Crystal & Space group & Functional & Result \\
\hline
ZrPtGe & F-43m & r2SCAN + SOC & valence-band split-off energy 0.66 eV; spin-orbit-induced spin splitting in the valence band 0.00 meV; spin splitting of the conduction band 12 meV; spin-splitting coefficient α_CB 0.21 eV Å \\
Sc-Hf-Co compound ScHfCo2 & P4/mmm & DFT-r2SCAN & shortest Hf–Co distance 2.73 angstrom; shortest Sc–Co distance 2.73 angstrom \\
F2 Mn1 Sr2 Te2 & P-4m2 & DFT-r2SCAN & m_e* (∥ ab) 1.1 m0; electron effective mass m_e* along the c direction 6.5 m0 \\
La-Ru-Zn compound La3Ru2Zn9 & Immm & DFT-r2SCAN & EFG V_zz (Ru) -3.95 ×10²¹ V/m²; ruthenium electric field gradient (EFG) asymmetry parameter 0.71; Ru quadrupolar coupling constant C_Q (absolute value) 43.9 MHz; highest Ru NQR frequency 12.2 MHz \\
Hf4GaGe (hafnium gallium germanide) & I422 & DFT-r2SCAN & ρλ along the worst axis 22.7 ×10⁻¹⁶ Ω m² \\
Ba1 Cu1 Se1 Te2 Y1 & Cmcm & r2SCAN+rVV10 & electron effective mass along a 0.29 m0; effective electron mass in the b direction 0.62 m0; electron effective mass m_e* along the c direction 0.78 m0 \\
Pb3Po2At2 & C2/m & r2SCAN+rVV10 & EFG V_zz (Po) -9.33 ×10²¹ V/m²; polonium electric field gradient (EFG) asymmetry parameter 0.22; EFG V_zz (At) 27.0 ×10²¹ V/m²; astatine electric field gradient (EFG) asymmetry parameter 0.26 \\
Hf9V4S & P63/mmc & DFT-r2SCAN & EFG V_zz (S) -3.17 ×10²¹ V/m²; sulfur electric field gradient (EFG) asymmetry parameter 0.00; S quadrupolar coupling constant C_Q (absolute value) 5.33 MHz; highest S NQR frequency 2.66 MHz \\